Calculated properties

[DFT-PBE] K₃Cd₂Cl₇ [I4/mmm], ε_biax = -0.75% in the (100) plane (remark: doubtful): orientationally averaged effective hole mass (harmonic average) = 1.855 mₑ
[MACE-MPA-0 (machine-learned potential)] Ti₈Al₂C₃N₃ [P3̄m1]: bulk modulus K = 189 GPa